We ran PET-OMat-S (machine-learned potential) on Pb4CdTe5 in I4/m, tetragonal and found that its C44 is 11.26 GPa, its Hill-averaged Poisson ratio is 0.311, its polycrystalline longitudinal elastic wave velocity vl is 2.861 km/s, its shear sound speed (polycrystalline) is 1.497 km/s and its Debye characteristic temperature from elastic data is 153.7 K.
We ran Stillinger-Weber (force field) on ordered Cd0.4Hg0.2Zn0.4Se in R3m, rhombohedral and found that its C44 is 21.45 GPa, its Hill-averaged Poisson ratio is 0.300, its polycrystalline longitudinal elastic wave velocity vl is 3.911 km/s, its shear sound speed (polycrystalline) is 2.089 km/s and its Debye characteristic temperature from elastic data is 235.6 K.